Crystal	Space group	Theory	Result
orthorhombic BaNb2O6	C222_1, no. 20	DFT (r2SCAN)	mean Bader basin volume (Ba) 23.6 Å³; mean Bader basin volume (Nb) 9.1 Å³; mean Bader basin volume (O) 13.7 Å³
Sc5PSe5	C2/m, no. 12	DFT (r2SCAN)	reflectance (450 nm) 30 %; reflectance (550 nm) 23 %; reflectance (633 nm) 19 %; reflectance (650 nm) 18 %